Simulation summary

- Li₅MnPt₆ (Immm): DFT-PBEsol (remark: not the ground state) magnetization M 0.32 Bohr magnetons per atom
- Fe₄Ni₂InGa (P4̄m2), in the Fe₄Ni₂AlGa lattice: DFT-PBEsol near-Fermi-level density of states (DOS, window half-width ≈ 0.2 eV) 0.605 states/eV per atom, spin polarization near EF -22.37 %, largest atomic spin magnetic moment 2.591 μB